Simulation summary

Sr-Pd-Ga compound SrPd2Ga3 in #63, (100) surface plane by RPBE => H adsorption energy (RPBE) -0.12 eV
dysprosium iron aluminum boride (DyFe2Al2B) in #123 by DFT-r2SCAN (remark: 4f moments left out) => magnetization M 0.0 μB per atom
potassium thorium oxide (K2ThO3) in #15 by DFT-r2SCAN => enthalpy of formation -2.8 eV/atom
MgIn2GeN4 in I-42m by DFT-HSE06 => calculated band gap 1.9 eV
magnesium thioaluminate (MgAl2S4) in #164 by r2SCAN+rVV10 => magnetization M 0.0 μB per atom
copper cobalt oxide (Cu2CoO4) in #227 by r2SCAN+U => average volume per atom 10 Å^3/atom
Ag2CuGeSe4 (114) surface in #121 by r2SCAN+rVV10 => surface energy 0.5 J/m2
Ra2Mg(PO4)2 in #14 by DFT-r2SCAN => magnetization M 0.0 μB per atom
calcium thulium telluride (CaTm2Te4) in #10, neutral Te vacancy (V_Te), in the tellurium-rich limit by r2SCAN+rVV10 => defect formation enthalpy ΔH_f 3.7 eV
Ti-W-Zn compound Ti8W56Zn in #160, non-spin-polarized by DFT-r2SCAN => calculated band gap 0.0 eV
ZnSnSbP in #24 by r2SCAN+rVV10 => bulk modulus K 60 GPa
iron nickel silicide (Fe3NiSi) in #198, (111) surface plane by DFT-r2SCAN => O adsorption energy (r2SCAN) -1.754 eV